DFT results

[r2SCAN+rVV10] hydroxylated monoclinic ZrO2(-111) with 2.3 singly coordinated (terminal) OH, 2.3 bridging OH and 2.3 H2O per nm², reaction O-H* + ZrCp(NMe2)3 → O-Zr(C5H5)(NMe2)2* + HNMe2 (first ligand exchange), 1.33 nm² cell (remark: this method missed its lab check on barriers; a lower path may exist): surface reaction barrier from the adsorbed reactant, E_act = 0.19 eV, TS energy vs. separated reactants = -0.90 eV, backward barrier from the adsorbed products = 0.44 eV
[r2SCAN+rVV10] α-cristobalite SiO2(101) surface with 4.9 single silanol groups per nm², band of the rock of CH3 bonded to N (the higher in wavenumber of 2 such; 3 modes per cell) at the reacting site after the step Hf-O-H* + Zr(NMe2)4 → Hf-O-Zr(NMe2)3* + HNMe2 (earlier: HfCl4 binds at O-H and loses Cl as HCl, then H2O replaces the grafted group's Cl with OH, releasing HCl (three times)), 1.6 nm² cell (remark: the product may have lower forms): proportion of the band due to the named motion = 68 %
[TASK] O vacancy with added 2 Cl near the interface of SiO2 on Si(001) (model 2), 0.8 Å into the Si from interface 1 (remark: one site in one model; shallow levels aren't counted; includes a wider rearrangement of the stack): equilibrium charge state for any Fermi level position in the Si gap = 0.00 e
[optB86b-vdW on r2SCAN geometries] purple plague (Fm-3m), Co_Au defect (remark: not checked against measurements): solution energy of Co relative to bulk Co and bulk Au = 0.10 eV
[DFT (r2SCAN)] non-crystalline In-Ga oxide of metal composition In:Ga = 3:1, Ga atom (bonded to 5 O at 1.84 to 2.25 Å), defect-free, quenched sample 8 (remark: such values missed their lab check; a learned potential made the glass): NQCC C_Q for Ga-71 = -21.2 MHz, EFG asymmetry parameter η = 0.74
[DFT (r2SCAN)] CdTe (F-43m) with Al on 6.25% of the Cd sites (9.0×10²⁰ cm⁻³), periodic array of neutral dopants, at the undoped r2SCAN+rVV10 lattice, no spin-orbit coupling (remark: the same calculation in HSE06 missed its lab check; the sampled k-points may miss some valleys): EF − EV = 2.291 eV, increase in the optical gap ΔEg,opt = 1.217 eV, electron conductivity effective mass = 0.375 m_0, unscreened plasma frequency = 1.82 eV
[r2SCAN on HSE06 geometries] HfSiO4 (I41/amd), P on Si's site next to Ti on Hf's site, charge -2, spin 1/2, about C1 symmetry, nucleus: O with 1 P at 1.57 Å, 1 Hf at 2.10 Å and 1 Ti at 2.55 Å, 2.55 Å from the atom with the most spin: oxygen-17 quadrupole coupling constant (QCC) = -5.30 MHz, Voronoi spin population of the atom = 0.005 electrons
[ωB97M-V/SMD//B3LYP-D4] the aqueous cleavage of the Sn-O bond of Sn(OH)3-OSn(OH)2CH3 (a cluster model of a tin-oxo resist) by HF2⁻, 3 further explicit waters, etchant at 1 mol/L, a path on which the metal first binds the new group (remark: this method missed its lab check; includes the metal's uptake of water; the metal may hold too few waters; forms with a further bridge, which can be much lower, were left out): ΔG of the reactant complex vs. separated reactants (25 °C) = -35.7 kJ/mol, relative Gibbs energy of TS1 (Sn-F formation, 25 °C, separated reactants taken as zero) = -17.2 kJ/mol, relative Gibbs energy of intermediate 1 (bond intact, new group other than H2O on the metal center, 25 °C, separated reactants = 0) = -78.9 kJ/mol, ΔG of TS2 vs. separated reactants (Sn–F formation, 25 °C) = -39.9 kJ/mol, relative Gibbs energy ΔG of INT2 (bond uncleaved, incoming non-water group bound to the metal, 25 °C, separated reactants as zero) = -99.2 kJ/mol, Gibbs free energy of TS3 (Sn-O bond cleavage) relative to the separated reactants at 25 °C = -56.4 kJ/mol
[DFT (r2SCAN)] amorphous In-Ga-Zn-O (In:Ga:Zn = 5:1:6), O atom (bonded to 3 In and 1 Zn; 3.67 Å from the defect) at an O vacancy (charge +2; the missing O was bonded to 3 In and 1 Ga; nearest metals In at 2.4 Å, In at 2.5 Å, Ga at 2.6 Å, In at 2.8 Å and Zn at 3.4 Å) (remark: such values missed their lab check; a learned potential made the glass): ¹⁷O quadrupole coupling C_Q (eQV_zz/h) = -2.23 MHz, EFG asymmetry parameter η = 0.87
[HSE06 on r2SCAN geometries] amorphous In-Ga-Zn-O (In:Ga:Zn = 1:3:2), Zn atom (bonded to 4 O at 1.91 to 2.17 Å), defect-free, quenched sample 8 (remark: such values missed their lab check; a learned potential made the glass): ⁶⁷Zn quadrupole coupling C_Q (eQV_zz/h) = -26.1 MHz
[r2SCAN ΔSCF on r2SCAN+rVV10 geometries] clean (001) face of TiSi2 in the C54 structure, surface Ti atom (bonded to 8 Si, and to I of the adsorbate; level with the adsorbate-free surface's top heavy atom; one of 4 alike) beside reacted SiI4 (split into Si (on Si and Ti) and 4 × I (on Ti)), coverage 0.64 per nm² (remark: its lab check passed, but had no case like this; the thin slab distorts; the surface is metastable, as it has a lower form; its calibration, in a metal, may not carry over; other products may be lower): Ti 2p3/2 binding energy (referenced to the Fermi level, calibrated to one measured line) = 454.05 eV
[hybrid DFT (HSE06)] rhombohedral Sb2Te3 (R-3m), Nb on Sb's site, with the pure elements as reservoirs (remark: an unsure finite-size correction; a hybrid suits this metal reservoir poorly; not checked against measurements): defect formation energy with EF halfway between the VBM and CBM = -0.47 eV, ground-state defect charge for EF − EV = Eg/2 = 0.00 e, defect formation energy of the +2 charge state for EF at the valence band edge = -0.62 eV, defect formation energy of the +1 charge state for EF at the valence band edge = -0.58 eV, defect formation energy of the 0 charge state for EF at the valence band edge = -0.47 eV
[r2SCAN on r2SCAN+rVV10 geometries] fluorinated monoclinic HfO2(-111), with 18.3 F per nm², Xe atom (bonded to 2 F) of intact adsorbed XeF2, coverage 0.76 per nm² (remark: the surface is metastable, as it has a lower form; a bond of the surface opens; less sure, as electrons probably drifted into a level that the hole pulls down): q_Bader(Xe) with the core hole (hole charge included) = 1.62 e, gain in QTAIM electron population of the adsorbate due to the core hole (exaggerates the charge transfer) = 0.34
[HSE06 ΔSCF on r2SCAN+rVV10 geometries] clean Ge(100)-p(2×2) surface with asymmetric dimers, C atom (bonded to 3 H and N; one of 8 alike) of intact adsorbed Zr(NMe2)4, coverage 0.78 per nm² (remark: its lab check passed, but had no case like this): C 1s BE (vs. E_vac of the adsorbate-free surface, one-point calibration to experiment) = 290.48 eV
[DD-r2SCAN + one-dimensional multiphonon theory with HSE06 coupling] zinc-blende GaP (F-43m), interstitial H, net spin 1 μB at charge 0 and 0 μB at charge -1, in a metastable form at charge -1 (remark: one charge is never the lowest (negative U); from an extrapolated curve; such values missed their lab check badly, and real capture can be far faster): direct multiphonon electron capture cross-section at room temperature, charge state 0 = 1.6e-17 cm²
[RPBE at r2SCAN's lattice] 4H-silicon carbide (P6_3mc), Si_C-Ti_Si pair, 4H polytype, charge 0, C3v symmetry, atom: the defect's Si, with 3 Si and 1 Ti as neighbours: highest single-atom vibrational wavenumber with all other atoms frozen = 466 cm-1
[ωB97M-V/C-PCM//B3LYP-D4 with no outer waters] aqueous equilibrium [TeO(C2O4)(OH)3]⁻ + C2H2O4 ⇌ [TeO(C2HO4)2(OH)3]⁻, ligand, in any protonation state: oxalate (remark: not checked against measurements, and ωB97M-V/SMD's mean absolute error on binding constants is 9.3 log units): log K at 25 °C = -8.2
[PBEsol on HSE06 geometries] h-boron nitride (P6_3/mmc), C_N-Mg_B pair, at the measured lattice, charge +1, spin 1/2, about Cs symmetry: net unpaired spin on all boron atoms combined = 0.05 electrons, net unpaired spin on all carbon atoms combined = -0.05 electrons, net unpaired spin on all magnesium atoms combined = 0.00 electrons, net unpaired spin on all nitrogen atoms combined = 1.00 electrons
[RPBE on rescaled r2SCAN geometries] copper dialuminide (I4/mcm), unsupported (110) film with a thickness of 4.8 nm, made, 45 atomic layers, both faces Al-terminated and cut 1.35 Å above the next Al layer, 300 K, current along [1-1-1] (remark: not checked against measurements): ballistic-limit G/W = 49.0 G₀/nm, G_ballistic/A = 0.774 ×10¹⁵ S/m², (G_bal/A)/(G_bal/A)_bulk = 0.797, conductivity ratio σ/σ_bulk assuming equal, constant relaxation times = 0.645
[PBEsol on HSE06 geometries] orthorhombic Hf0.5Zr0.5O2(100) on amorphous SiO2, O vacancy (charge +2; 4.5 Å into the orthorhombic Hf0.5Zr0.5O2 from the interface; nearest its centre are Zr at 2.2 Å, O at 2.3 Å and Hf at 2.4 Å) in a stack (remark: atoms' shifts narrowly missed their lab check; one small model of the interface; the alloy is an ordered stand-in; includes a wider rearrangement of the stack): initial-state shift in the 3d binding energy of one zirconium atom caused by the defect centered 2.2 Å away = 0.37 eV, initial-state shift in the 1s binding energy of one oxygen atom caused by the defect centered 2.3 Å away = 0.48 eV, initial-state shift in the 4f binding energy of one hafnium atom caused by the defect centered 2.4 Å away = 0.34 eV, initial-state shift in the 1s binding energy of one oxygen atom caused by the defect centered 2.4 Å away = 0.66 eV, initial-state shift in the 3d binding energy of one zirconium atom caused by the defect centered 2.5 Å away = 0.12 eV, initial-state shift in the 1s binding energy of one oxygen atom caused by the defect centered 2.5 Å away = 0.45 eV
[DFT (LDA)] a bilayer of boron phosphide on WSSe (S-W-Se from the bottom) sliding from AbA Ba to AbA Cb stacking, sites lettered from the bottom, anions in capitals, strained to a common lattice (remark: not checked against measurements; the LDA lacks long-range dispersion): interlayer binding energy (in AbA Cb stacking) = 12.99 meV/Å²
[DFT (r2SCAN)] amorphous In-Zn oxide (In:Zn = 2:1), In atom (neighbours O at 2.07, 2.07, 2.12 and 2.17 Å; H at 1.88 Å; nearest metal In at 3.14 Å; 1.88 Å from the defect) at an O vacancy holding one H (charge +1; as H on metal; the missing O was bonded to 3 In; nearest metals In at 2.1 Å, In at 2.2 Å, In at 2.5 Å, Zn at 3.1 Å and Zn at 3.1 Å) (remark: not checked against measurements; a learned potential made the glass; without the cell's charged background, about 0.2 eV higher per unit of positive charge; with the core hole its sign may differ): initial-state indium 1s core-electron binding energy minus its mean value in the film without defects = 0.06 eV, In 1s binding energy shift in the initial-state approximation, relative to the same atom without the defect = 0.42 eV
[harmonic transition-state theory on RPBE//rev-vdW-DF2] reaction Rh(MeCp)(chd)* → Rh(cyclo[C(CH2)CHCHCHCH])(chd)* + H* on Rh(111) precovered with 7.6 O per nm², 1.57 nm² cell, chd: 1,3-cyclohexadiene (remark: the layer has a lower arrangement that the search missed; the barrier may be too high, as the path starts above the reactants' lowest state; the layer rearranges into a higher form than its reference, and a lower one may exist; the search may have missed a lower arrangement of the layer; any barrier to entering the layer is left out; may be too fast, as any rise to the separated fragments isn't counted): log₁₀ of the reaction probability per gas-surface collision at 300 °C, without blocking by the layer = -22.3
[DFT (r2SCAN)] zinc-blende ZnSe, Mn_Zn defect: minimum Mn–Se interatomic distance in charge state 0 = 2.52 angstrom, off-centre displacement of the Mn atom at charge 0 = 0.02 angstrom
[r2SCAN+rVV10] clean (10-10)-oriented AlN surface, reaction PH3(g) → PH2* + H* (dissociative adsorption; PH2 goes to the Al atom and H to the N atom) at two top atoms that face each other across a trough (bare Al and bare N), 1.23 nm² cell (remark: charges from the smooth valence density): total Bader charge of the incoming gas-phase atoms at the transition state = -0.09 e, total Bader charge of the incoming gas-phase atoms with the products adsorbed = -0.27 e
[PBEsol ΔSCF on r2SCAN+rVV10 geometries] GaN(10-10) (clean surface), C atom (in C6O5W; bonded to O and W, and to N of the surface) of reacted W(CO)6 (split into C6O5W (on Ga and N) and O (on Ga)), coverage 1.01 per nm² (remark: its lab check passed, but had no case like this; other products may be lower; less sure, as electrons probably drifted into a level that the hole pulls down): C 1s BE (vs. E_vac of the adsorbate-free surface, one-point calibration to experiment) = 291.59 eV
[rev-vdW-DF2] SiCl4* → SiCl3* + Cl* on Co/Si-terminated CoSi(100) with 6.8 Cl/nm² preadsorbed, 1.17 nm² cell (remark: the surface itself rearranges; the layer rearranges into a higher form than its reference, and a lower one may exist; DFT didn't follow the whole path): breaking Si-Cl bond distance at the TS = 2.16 angstrom, ν‡ (magnitude of the imaginary frequency, fixed slab) = 104 cm-1, net Bader charge of the adsorbate at the transition state = -0.15 e, ZPE correction to the forward barrier = -0.01 eV
[r2SCAN + Landauer transport] Zn at the Σ5 (310)[001] symmetric tilt grain boundary in bcc Mo, substituting for Mo, 1.27 solute atoms per nm² (remark: this method missed its lab check on pure metals' clean boundaries; may not be converged): impurity-induced excess boundary resistance (resistance × area) = 0.152 fΩ m², specific resistance (resistance × area) = 0.820 fΩ m², R̄ = 50.2 %, Landauer conductance per unit area = 0.6114 ×10¹⁵ S/m²
[DFT (r2SCAN)] Pd at the Cu(111)/N-terminated wurtzite AlN(000-1) coincidence interface, one solute atom per 0.72 nm², matched at 13:9 surface cells, rotated by 13.9°, AlN strained by -2.2% and -2.2% (remark: not checked against measurements; an idealized interface, with no sites tried inside the AlN; the cell's two interfaces act on each other across the thin layer; the fracture surfaces are metastable; the conductor would break within itself first): fracture-surface segregation energy of a solute in Cu, from a bulk substitutional site to the Cu fracture surface, negative if bound = -0.35 eV
[r2SCAN + Landauer transport] Ag at the Σ3 (112)[1-10] symmetric tilt grain boundary (coherent twin) in bcc W, substituting for W, 1.36 solute atoms per nm² (remark: this method missed its lab check on pure metals' clean boundaries; the functionals differ widely on the added resistance; may not be converged): impurity-induced excess boundary resistance (resistance × area) = 0.164 fΩ m², specific resistance (resistance × area) = 1.16 fΩ m², R̄ = 49.3 %, Landauer conductance per unit area = 0.4251 ×10¹⁵ S/m²
[HSE06 ΔSCF on r2SCAN geometries] amorphous In-Ga-Zn-O (In:Ga:Zn = 1:3:6), O atom (neighbours Ga at 1.86 Å (which has 4 O), Ga at 1.88 Å (4 O), Zn at 1.90 Å (4 O)), defect-free, quenched sample 5 (remark: not checked against measurements; a learned potential made the glass): ΔBE(O 1s) relative to the O mean in the defect-free film = 0.69 eV
[rev-vdW-DF2] (0001)-oriented β-Si3N4 with 6.0 NH2 and 6.0 NH surface species per nm², band of the symmetric N-H stretch of hydrogen-bonded NH2 bonded to Si (one mode per cell) at the reacting site after the step N-H* + RuCp2 → N-Ru(C5H5)* + CpH, 1.5 nm² cell (remark: not checked against measurements; the product may have lower forms): out-of-plane IR intensity per cell = 0.9 km/mol